Calculated properties

Calculations on KHgAs in P6$_{3}$/mmc with r2SCAN yield a magnetization M of 0.00 μB/atom.
With r2SCAN, we obtain for HoBiHg$_{2}$O$_{6}$ in R$\bar{3}$ a ΔH$_{f}$ of -1.46 eV/atom.
With HSE06, we obtain for Rb$_{2}$Ca$_{2}$W$_{3}$O$_{12}$ in P2$_{1}$2$_{1}$2$_{1}$ a calculated band gap of 6.41 eV.
Calculations on NaZrS2 in R-3m with r2SCAN yield a crystallographic density D$_{x}$ of 3.74 g cm⁻³, an energy relative to the most stable decomposition products of 9 meV/atom, an energy of cohesion of 4.91 eV/atom and a DOS(E$_{F}$) of 0.37 per eV per atom.